low-density a-InGaZnO₄ model with ρ = 5.24 g·cm⁻³, O atom (bonded to 1 In, 1 Ga and 1 Zn; 2.76 Å from the defect) at an O vacancy holding one H (charge +1; as H on metal; the missing O was bonded to 1 In, 2 Ga and 1 Zn; nearest metals Ga at 2.0 Å, Ga at 2.0 Å, Zn at 2.1 Å, In at 2.4 Å and Zn at 3.7 Å) / r2SCAN (remark: such values missed their lab check; a learned potential made the glass; the structure isn't a minimum in HSE06) / electric quadrupole coupling constant C_Q of the O-17 nucleus -2.57 MHz / asymmetry parameter η of the electric field gradient tensor 0.60